According to DFT-PBE, rhombohedral ordered Mg0.5Zn0.5O (R-3m) (uniaxial strain ε = +3% along [0001]) has a static dielectric constant ε0 of 20.5.
At the DFT-HSE06 level, alpha-quartz silica (biaxially strained by +0.5% in the (0001) plane) shows a calculated bandgap of 7.66 eV. In the lab, unstrained SiO2 (quartz, P3121) shows a band gap of 9.0 eV (approximate).
According to DFT-r2SCAN, orthorhombic tricobalt carbide (Pnma) has a magnetic moment of 0.94 Bohr magnetons per atom.
At the DFT (LDA) level, alpha-tin monoxide (P4/nmm) (biaxially strained by +0.8% in the (100) plane) shows a lowest Γ-point phonon frequency excluding acoustic modes (imaginary reported as negative) of 112.9 cm⁻¹.
At the HSE06@PBE level, trigonal lanthanum yttrium oxide (P3m1) (uniaxial strain ε = +2.4% along [1-100]) shows a calculated direct band gap of 6.255 eV.
At the DFT-PBE level, tetragonal MgLaScO4 (I4mm) shows an E_form of -2.98 eV per atom.
According to DFT-PBEsol, hexagonal La2O3 (P-3m1) (-0.8% biaxial strain in the (0001) plane) has a calculated direct band gap of 3.861 eV. When La2O3 (C-form, Ia-3) is measured, the optical gap is 5.6 eV (film, onset of strong absorption, UV absorption edge).
At the DFT-PBEsol level, monoclinic PtNi3SiGe3 (Pm) shows a cell length a of 5.360 Å, a b lattice parameter of 3.475 Å, a lattice parameter c of 5.840 Å, a mass per unit volume of 9.420 g/cc, an average nearest-neighbor distance of 2.353 Å and an interaxial angle β in the conventional cell of 90.07 deg.